Calculated properties

Q: What does PET-OMat-S (machine-learned potential) give for orthorhombic CoZnSn8 intermetallic [C222, No. 21]?
A: The bulk elastic modulus is 48 GPa.

Q: What does SevenNet-l3i5 (machine-learned potential) give for rhombohedral Mn2ZrTiO6 (manganese zirconium titanium oxide) [R3, No. 146] (remark: not the ground state)?
A: The bulk elastic modulus is 148 GPa.

Task: estimate the SevenNet-l3i5 (machine-learned potential) result for Hf8C5 [R-3m].
Answer: bulk elastic modulus 166 GPa

Q: What does GGA-PBEsol give for trigonal ordered HgS0.5Se0.5 [P3m1, No. 156]?
A: The bulk elastic modulus is 55 GPa.

Q: What does LDA give for h-boron nitride [P63/mmc, No. 194]?
A: The bulk elastic modulus is 147 GPa.
In the lab, it shows a bulk modulus of 36.5 GPa (hexagonal).

Q: What does PET-OMat-S (machine-learned potential) give for cubic ScPd3 intermetallic [Pm-3m, No. 221] (fixed ScAl3 cell)?
A: The bulk elastic modulus is 96 GPa.

Task: estimate the PET-OMAD-S (machine-learned potential) result for trigonal ordered AlP0.5Sb0.5 [P3m1, No. 156].
Answer: bulk elastic modulus 63 GPa

Q: What does PET-OMat-S (machine-learned potential) give for cubic LiCNi3 [Pm-3m, No. 221]?
A: The bulk elastic modulus is 170 GPa.